Simulation summary

## RbOsV2O8 [P-1, no. 2]
r2SCAN results
electrons per atom (filled shells, O 2p): 4.8
band centre from the valence band top (filled shells, O 2p): -3.45 eV